{"compound": "gaseous AgCl", "system": "name: silver monochloride", "method": "ωB97X-D3(BJ)", "Hirshfeld atomic charge of Ag [e]": 0.43, "Hirshfeld atomic charge of Cl [e]": -0.43}
{"compound": "gaseous AgH⁻", "system": "doublet, anion of: silver monohydride", "method": "ωB97X-D3(BJ)", "Hirshfeld atomic charge of Ag [e]": -0.70, "Hirshfeld atomic charge of H [e]": -0.30, "integrated spin density on the Ag atom (Hirshfeld partitioning)": 0.90, "integrated spin density on the H atom (Hirshfeld partitioning)": 0.10}